{"formula": "AsSi2Sr5", "sg": "I4/mcm", "case": "neutral As_i center, 32 atoms per supercell", "xc": "DFT-HSE06", "electronic DOS in a window of about ±0.4 eV centered on the Fermi energy [states/eV per atom]": 0.172}
{"formula": "HfIrRhSn", "sg": "I-4m2", "case": "Fe substituting for Ir, 20% Fe", "xc": "vdW-DF3-opt1", "remark": "doubtful: the average over energy may be far from the value at the Fermi level itself, and can even change the other way", "electronic DOS in a window of about ±0.4 eV centered on the Fermi energy [states/eV per atom]": 0.401}
{"formula": "Sc7Y", "sg": "Fm-3m", "case": "neutral V_Sc center (next to 10 Sc and 2 Y), 32 atoms per supercell", "xc": "OFR2", "electronic DOS in a window of about ±0.4 eV centered on the Fermi energy [states/eV per atom]": 1.896}
{"formula": "Al6NiRu3", "sg": "Amm2", "case": "neutral V_Ru center (next to 9 Al, 1 Ni and 4 Ru), 30 atoms per supercell", "xc": "DFT (LDA)", "electronic DOS in a window of about ±0.4 eV centered on the Fermi energy [states/eV per atom]": 0.379}
{"formula": "Ta12AgIr14", "sg": "Fmm2", "xc": "DFT-PBEsol", "electronic DOS in a window of about ±0.4 eV centered on the Fermi energy [states/eV per atom]": 0.681}
{"formula": "Nb5Si3", "sg": "P63/mcm", "case": "Ge substituting for Si, 1 in 12", "xc": "DFT-PBEsol", "electronic DOS in a window of about ±0.4 eV centered on the Fermi energy [states/eV per atom]": 0.663}
{"formula": "BaGeSiZn2", "sg": "I4mm", "case": "La_Ba center, substitution level 1/5", "xc": "SG4", "electronic DOS in a window of about ±0.4 eV centered on the Fermi energy [states/eV per atom]": 0.271}
{"formula": "MnRu5", "sg": "Amm2", "xc": "DFT-PBEsol", "electronic DOS in a window of about ±0.4 eV centered on the Fermi energy [states/eV per atom]": 0.904}
{"formula": "CuPd", "sg": "R-3m", "case": "neutral V_Pd center, 32 atoms per supercell", "xc": "DFT-r2SCAN", "electronic DOS in a window of about ±0.4 eV centered on the Fermi energy [states/eV per atom]": 0.506}
{"formula": "Mo3S2Se6Ti", "sg": "Cm", "case": "Cl_S center (next to 1 Mo and 2 Ti), substitution level 1/4", "xc": "HSEsol", "electronic DOS in a window of about ±0.4 eV centered on the Fermi energy [states/eV per atom]": 0.143}
{"formula": "Mg8Pd2Sn3", "sg": "Cmmm", "xc": "DFT-r2SCAN", "electronic DOS in a window of about ±0.4 eV centered on the Fermi energy [states/eV per atom]": 0.297}
{"formula": "CuO3PbSr", "sg": "C2/c", "xc": "revTPSS", "electronic DOS in a window of about ±0.4 eV centered on the Fermi energy [states/eV per atom]": 0.152}